DFT results

## wurtzite aluminum nitride
DFT (PBEsol) results
on-site force constant of Al (softest direction): 19.6 eV/Å²
on-site force constant of Al (intermediate direction): 21.8 eV/Å²
on-site force constant of Al (stiffest direction): 21.8 eV/Å²